Computed values

PBEsol run on CsNaLa2O4 (space group P-6m2) finished: volume per atom = 18.4 Å³ per atom
r2SCAN run on tetragonal CHfNTi (space group I4_1md, #109), on the lattice of HfZrCN finished: mean nearest-neighbour distance = 2.266 Å, mean bond length between the Ti site and its 6 nearest neighbours = 2.306 Å
r2SCAN run on cubic Cu4InMg (space group F-43m, #216) finished: volume per atom = 14.2 Å³ per atom
r2SCAN+D3(BJ) run on rhombohedral AlIn5Sb6 (space group R3, #146) (remark: doubtful: it includes the strain energy of another functional's geometry) finished: formation energy = -0.20 eV per atom
HSE06 run on orthorhombic Al4NiPdRu4 (space group Amm2, #38) finished: theoretical E_g = 0.00 eV
PBEsol run on EuOH (space group R-3m) finished: highest spin moment of any atom = 6.088 μ_B
EAM (force field) run on orthorhombic Ag2Ti (space group Cmcm, #63) (remark: not the ground state) finished: volume per atom = 17.5 Å³ per atom
mBEEF run on orthorhombic As2Mg3PRbZn (space group Pmm2, #25) finished: formation energy = -0.67 eV per atom
HSE06+D3(BJ) run on orthorhombic At3BrN4Sn4 (space group Fmm2, #42) finished: volume per atom = 23.2 Å³ per atom
HSE06 run on Cs3SO4F (space group P-43m) finished: volume per atom = 23.7 Å³ per atom
r2SCAN+rVV10+SOC run on trigonal STeTi (space group P-3m1, #164) finished: electronic DOS in a window of about ±0.2 eV centered on the Fermi energy = 0.467 states/eV per atom
SevenNet-l3i5 (machine-learned potential) run on tetragonal Al4CuNi2 (space group I4/mmm, #139) finished: G_H = 48.36 GPa, Young's modulus E in the Hill approximation = 130.4 GPa, C11 = 175.8 GPa, C12 = 127.7 GPa, C13 = 123.9 GPa, C33 = 188.5 GPa